Simulation summary

monoclinic hafnium(IV) oxide (P21/c), F(i)-H(i) associate, net spin 0 μB at charge 0 and 1 μB at charge -1 by HISS (remark: one charge is never the lowest (negative U); the host also self-traps holes; such values missed their lab check) => full width at half maximum of the emission band at 0 K for hole capture at charge -1 0.55 eV
β-trisilicon tetranitride (P63/m), N(i) center, net spin 1 μB at charge -2 and 0 μB at charge -3, in a metastable form at charge -3 by HISS (remark: one charge is never the lowest (negative U); such values missed their lab check) => full width at half maximum of the emission band at 0 K for hole capture at charge -3 0.72 eV